## MnRuRhGe [F-43m]
DFT-r2SCAN results
formation energy: -0.4 eV/atom